Calculated properties

We ran r²SCAN on HSE06 geometries on Rh_Si in β-trisilicon tetranitride (charge 0, spin 1/2, about Cs symmetry, nucleus: Rh with 4 N at 1.84 to 2.00 Å, part of the defect and with the most spin) (remark: transition-metal guests' couplings missed their lab check; the orbital term is left out, and may be large) and found that its isotropic ¹⁰³Rh hyperfine coupling a is 33.7 MHz and its axial ¹⁰³Rh hyperfine coupling b (A∥ = a + 2b) is 14.4 MHz.

We ran r²SCAN on HSE06 geometries on a nearest-neighbor C_O–Sr_Zr pair in baddeleyite (zirconium oxide) (charge -1, spin 1/2, on the O site with 3 Zr at a mean 2.09 Å, about C1 symmetry, nucleus: Zr with 7 O at 2.05 to 2.27 Å, 3.13 Å from the atom with the most spin) (remark: the isotropic part lacks core polarization; in a test radical the isotropic part was over 25% off the all-electron value) and found that its axial ⁹¹Zr hyperfine coupling b (A∥ = a + 2b) is -1.95 MHz.